First-principles data

Formula; Space group; System; Functional; Computed band gap E_g [eV]
NiSbAs (010) surface; Pmn21, no. 31; 9.8 Å film; HSE03+SOC; 0.0
ScLuS3; Pnma; -; r2SCAN; 2.0
SnZrTe4; Cmc21, no. 36; -; HSE06+D3(BJ); 0.6
Rh2RuZr3; P-3m1, no. 164; -; PBEsol; 0.0
Cd4Pt4Si3Ge; Pm; -; PBEsol; 0.0
IrSiTe; P21/c; (010) surface, 9.4 Å film; HSE06; 0.4
VTi2C2 (001) surface; C2/m, no. 12; 16.6 Å film; HSE06; 0.0
Zn3Ti (0001) surface; P63/mmc, no. 194; 10.7 Å film; PBEsol; 0.0